formula	symmetry	system	functional	result
CdTe	-	-	AMSET without the carriers' screening of phonons (r²SCAN's bands fitted to HSE06's, with spin-orbit coupling)	electron mobility at 600 K (AMSET) 243 cm²/Vs; (S²σ)_max (n-type, T = 600 K, AMSET) 4.4 μW/(cm K²); Seebeck coefficient calculated with AMSET at 600 K and an electron concentration of 10¹⁹ cm⁻³ -127 μV/K; peak n-type ZT at 600 K with an assumed lattice thermal conductivity 0.22; second-best-axis μn at 600 K computed with AMSET 243 cm²/Vs; intrinsic electron–polar-phonon scattering rate at 600 K 60.2 per ps
Li2Sn2Se3	C2/m	-	AMSET without the carriers' screening of phonons (r²SCAN's bands fitted to HSE06's, with spin-orbit coupling)	electron mobility at 600 K (AMSET) 33 cm²/Vs; (S²σ)_max (n-type, T = 600 K, AMSET) 2.6 μW/(cm K²); Seebeck coefficient calculated with AMSET at 600 K and an electron concentration of 10¹⁹ cm⁻³ -205 μV/K; peak n-type ZT at 600 K with an assumed lattice thermal conductivity 0.12; second-best-axis μn at 600 K computed with AMSET 29 cm²/Vs; intrinsic electron–polar-phonon scattering rate at 600 K 206.1 per ps
ordered Cd0.2Zn0.8Te	P3m1	-	AMSET without the carriers' screening of phonons (r²SCAN's bands fitted to HSE06's, with spin-orbit coupling)	electron mobility at 600 K (AMSET) 202 cm²/Vs; (S²σ)_max (n-type, T = 600 K, AMSET) 4.6 μW/(cm K²); Seebeck coefficient calculated with AMSET at 600 K and an electron concentration of 10¹⁹ cm⁻³ -150 μV/K; peak n-type ZT at 600 K with an assumed lattice thermal conductivity 0.21; second-best-axis μn at 600 K computed with AMSET 214 cm²/Vs; intrinsic electron–polar-phonon scattering rate at 600 K 52.3 per ps
Cu2BeSnSe4	I-4	-	AMSET without the carriers' screening of phonons (r²SCAN's bands fitted to HSE06's, with spin-orbit coupling)	electron mobility at 600 K (AMSET) 259 cm²/Vs; Seebeck coefficient calculated with AMSET at 600 K and an electron concentration of 10¹⁹ cm⁻³ -237 μV/K; second-best-axis μn at 600 K computed with AMSET 276 cm²/Vs; intrinsic electron–polar-phonon scattering rate at 600 K 27.2 per ps; Fröhlich scattering fraction for electrons in the impurity-free crystal at 600 K 91 %; σ (AMSET, ne = 10¹⁹ cm⁻³, T = 600 K) 243 S/cm
Cu2BeGeS4	I-42m	-	AMSET without the carriers' screening of phonons (r²SCAN's bands fitted to HSE06's, with spin-orbit coupling)	electron mobility at 600 K (AMSET) 58 cm²/Vs; Seebeck coefficient calculated with AMSET at 600 K and an electron concentration of 10¹⁹ cm⁻³ -358 μV/K; second-best-axis μn at 600 K computed with AMSET 74 cm²/Vs; intrinsic electron–polar-phonon scattering rate at 600 K 52.8 per ps; Fröhlich scattering fraction for electrons in the impurity-free crystal at 600 K 87 %; σ (AMSET, ne = 10¹⁹ cm⁻³, T = 600 K) 60 S/cm
MgZn2S3	Cmc21	-	AMSET without the carriers' screening of phonons (r²SCAN's bands fitted to HSE06's, with spin-orbit coupling)	electron mobility at 600 K (AMSET) 60 cm²/Vs; (S²σ)_max (n-type, T = 600 K, AMSET) 3.2 μW/(cm K²); Seebeck coefficient calculated with AMSET at 600 K and an electron concentration of 10¹⁹ cm⁻³ -201 μV/K; peak n-type ZT at 600 K with an assumed lattice thermal conductivity 0.17; second-best-axis μn at 600 K computed with AMSET 61 cm²/Vs; intrinsic electron–polar-phonon scattering rate at 600 K 114.6 per ps
ordered CdSe0.75S0.25	Pmn21	-	AMSET without the carriers' screening of phonons (r²SCAN's bands fitted to HSE06's, with spin-orbit coupling)	electron mobility at 600 K (AMSET) 130 cm²/Vs; (S²σ)_max (n-type, T = 600 K, AMSET) 3.6 μW/(cm K²); Seebeck coefficient calculated with AMSET at 600 K and an electron concentration of 10¹⁹ cm⁻³ -150 μV/K; peak n-type ZT at 600 K with an assumed lattice thermal conductivity 0.18; second-best-axis μn at 600 K computed with AMSET 126 cm²/Vs; intrinsic electron–polar-phonon scattering rate at 600 K 89.0 per ps
In2Te2S	Cc	temperature: 600, bands: hse06, carriers: electrons, doping: 19	AMSET without the carriers' screening of phonons (r²SCAN's bands fitted to HSE06's, with spin-orbit coupling)	electron mobility at 600 K (AMSET) 76 cm²/Vs; second-best-axis μn at 600 K computed with AMSET 73 cm²/Vs; Fröhlich scattering fraction for electrons in the impurity-free crystal at 600 K 96 %; intrinsic electron–polar-phonon scattering rate at 600 K 98.7 per ps; AMSET carrier mobility at an n-type doping level of 10¹⁹ cm⁻³ and T = 600 K 61 cm²/Vs; σ (AMSET, ne = 10¹⁹ cm⁻³, T = 600 K) 97 S/cm